compound	case	method	zero-point correction to the adsorption energy before reaction [eV]	zero-point correction to the reaction energy (from the separated reactants to the separated products) [eV]
hydroxylated (101) surface of α-cristobalite SiO<sub>2</sub>, 4.9 OH nm⁻², all single silanols	reaction O-Zr(NEtMe)3* + H2O → O-Zr(NEtMe)2(OH)* + HNEtMe (co-reactant's ligand exchange; following O-H* + Zr(NEtMe)4 → O-Zr(NEtMe)3* + HNEtMe; the grafted Zr is bonded to one O and one OH of the surface), periodic surface cell, 1.63 nm²	r2SCAN+rVV10	0.13	0.11